Computed values

According to r²SCAN+rVV10, a neutral missing selenium atom in Bi<sub>2</sub>SSe<sub>2</sub> in R-3m, No. 166 (Se-rich) has an unrelaxed formation energy E<sub>f</sub> of 2.08 eV and a ΔM<sub>tot</sub> of 0.0 Bohr magnetons.
According to r2SCAN, a neutral missing aluminum atom in ordered Ga<sub>0.25</sub>Al<sub>0.75</sub>N in P-43m, No. 215 (Al-rich) has an unrelaxed formation energy E<sub>f</sub> of 10.16 eV and a ΔM<sub>tot</sub> of 3 Bohr magnetons.
According to r²SCAN+rVV10, a neutral Y vacancy in K3Dy2YTe6 in C2/m (Y-rich) has an unrelaxed formation energy E<sub>f</sub> of 7.72 eV.
At the r2SCAN level, a neutral missing palladium atom in GaPd<sub>2</sub>Y in Pnma, No. 62 (Pd-rich) shows an unrelaxed formation energy E<sub>f</sub> of 2.06 eV and a ΔM<sub>tot</sub> of 0.0 Bohr magnetons.
According to r2SCAN, a neutral Ta vacancy in C40 TaSi2 in P6422 (Ta-rich) has an unrelaxed formation energy E<sub>f</sub> of 4.09 eV and a ΔM<sub>tot</sub> of 0.0 Bohr magnetons.
At the r2SCAN level, a neutral missing titanium atom in Cu3Au-type Ir<sub>3</sub>Ti (Ti-rich) shows an unrelaxed formation energy E<sub>f</sub> of 5.93 eV and a ΔM<sub>tot</sub> of 0.0 Bohr magnetons.
At the r²SCAN+rVV10 level, a neutral missing oxygen atom in AsO<sub>4</sub>Sb in P2<sub>1</sub>/m, No. 11 (site 4f at 0.18 0.56 0.22, O-rich) shows an unrelaxed formation energy E<sub>f</sub> of 2.90 eV and a ΔM<sub>tot</sub> of 0.0 Bohr magnetons.
According to r2SCAN, a neutral missing oxygen atom in Nb<sub>2</sub>O<sub>4</sub>Sr in Pbcm, No. 57 (site 4d at 0.49 0.65 0.25, O-rich) has an unrelaxed formation energy E<sub>f</sub> of 5.95 eV and a ΔM<sub>tot</sub> of 0.0 Bohr magnetons.
According to r2SCAN, a neutral N vacancy in ZnAl2GeN4 in I-42m (N-rich) has an unrelaxed formation energy E<sub>f</sub> of 4.98 eV and a ΔM<sub>tot</sub> of 1 Bohr magnetons.
According to r2SCAN, a neutral missing oxygen atom in cubic lutetium(III) oxide (O-rich) has an unrelaxed formation energy E<sub>f</sub> of 7.06 eV and a ΔM<sub>tot</sub> of 0.0 Bohr magnetons.
At the r2SCAN level, a neutral V vacancy in Ba3V2O8 in R-3m (V-rich) shows an unrelaxed formation energy E<sub>f</sub> of 17.21 eV and a ΔM<sub>tot</sub> of 1 Bohr magnetons.
According to r2SCAN, a neutral missing zirconium atom in SZr<sub>2</sub> in Pnnm, No. 58 (site 4g at 0.42 0.25 0, Zr-rich) has an unrelaxed formation energy E<sub>f</sub> of 1.89 eV and a ΔM<sub>tot</sub> of 0.0 Bohr magnetons.